Simulation summary

[PET-MAD-S 1.6 (machine-learned potential)] SrZrF6 (Cmme, No. 67): atomic volume = 14 Å3/atom
[PET-MAD-S 1.6 (machine-learned potential)] Sr2SeF2 (I4/mmm, No. 139): frequency of the lowest Γ-point optical mode (negative values denote imaginary frequencies) = 97.25 1/cm
[r2SCAN] Ga3Al2N4Sb (R3m): atomic volume = 14 Å3/atom
[r²SCAN+D3(BJ)-ATM+SOC] K4PdPtS4 (Cm): E_f = -1.1 eV/atom